Computed values

- m-HfO2(-111), clean before modification, with 3.1 O nm⁻² converted to 2 Br each, 1.31 nm² surface cell: HSE06//r2SCAN+rVV10 vacuum-level shift ΔE_vac from the unmodified surface, with the slab-interior potential as reference 1.15 eV